Simulation summary

Cr<sub>2</sub>CN (space group P-6m2) was studied in PBE, where its total magnetic moment per atom equals 0.00 μB per atom.

CaGeN<sub>2</sub> (space group Pna2<sub>1</sub>) was studied in r2SCAN, where its total magnetic moment per atom equals 0.00 μB per atom.

YCuTe2 (space group P2/m) was studied in r2SCAN, where its total magnetic moment per atom equals 0.00 μB per atom.

LiOH·H<sub>2</sub>O (space group Cm) was studied in r2SCAN+D4, where its total magnetic moment per atom equals 0.00 μB per atom.

Within r2SCAN, Ni<sub>4</sub>BeB (space group P6<sub>2</sub>22) is found to have a total magnetic moment per atom of 0.00 μB per atom.

Within r2SCAN+rVV10, chalcopyrite MgSnAs<sub>2</sub> is found to have a total magnetic moment per atom of 0.00 μB per atom.

Within r2SCAN, ThRuI (space group P-3m1) (remark: the magnetic order is undecided) is found to have a total magnetic moment per atom of 0.04 μB per atom.

Within r2SCAN+rVV10, TlHgCl<sub>3</sub> (space group Pm-3m) is found to have a total magnetic moment per atom of 0.00 μB per atom.

Na<sub>2</sub>CrS<sub>2</sub> (space group Ibam) was studied in r2SCAN, where its total magnetic moment per atom equals 0.00 μB per atom.

Rb<sub>2</sub>Ti<sub>2</sub>O<sub>5</sub> (space group C2/m) was studied in PBE, where its total magnetic moment per atom equals 0.00 μB per atom.

Tl<sub>2</sub>CuBeF<sub>6</sub> (space group Cmcm) was studied in r2SCAN, where its total magnetic moment per atom equals 0.10 μB per atom.

TaOs<sub>2</sub>B (space group Cmcm) was studied in r2SCAN, where its total magnetic moment per atom equals 0.00 μB per atom.

CaLa<sub>2</sub>NiO<sub>6</sub> (space group Cmc2<sub>1</sub>) was studied in r2SCAN+U, where its total magnetic moment per atom equals 0.20 μB per atom.

Within r2SCAN, GdBiV<sub>2</sub>O<sub>8</sub> (space group I-4) (remark: the magnetic order is undecided) is found to have a total magnetic moment per atom of 0.58 μB per atom.

Within PBE, RbBF4 (space group F-43m) is found to have a total magnetic moment per atom of 0.00 μB per atom.

K<sub>2</sub>NaLi(O<sub>2</sub>)<sub>2</sub> (space group C2) was studied in r2SCAN, where its total magnetic moment per atom equals 0.00 μB per atom.

Within HSE06, KLuTiO<sub>4</sub> (space group P2<sub>1</sub>/m) is found to have a total magnetic moment per atom of 0.00 μB per atom.

Within r2SCAN, Lu<sub>2</sub>Ni<sub>5</sub>Zn<sub>12</sub> (space group R-3m) is found to have a total magnetic moment per atom of 0.00 μB per atom.

LiYTiO<sub>4</sub> (space group Pbcm) was studied in r2SCAN, where its total magnetic moment per atom equals 0.00 μB per atom.

Be<sub>6</sub>Si<sub>3</sub>N<sub>8</sub> (space group P-4m2) was studied in PBE, where its total magnetic moment per atom equals 0.00 μB per atom.

Within PBE, KBaSb (space group P6<sub>3</sub>/mmc) is found to have a total magnetic moment per atom of 0.00 μB per atom.

Within r2SCAN+U, CoCr<sub>2</sub>O<sub>8</sub> (space group P-1) is found to have a total magnetic moment per atom of 0.00 μB per atom.

Mg<sub>3</sub>Au (space group Pm-3n) was studied in r2SCAN, where its total magnetic moment per atom equals 0.00 μB per atom.

Within r2SCAN, NaSr2Cd6 (space group I41/amd) is found to have a total magnetic moment per atom of 0.00 μB per atom.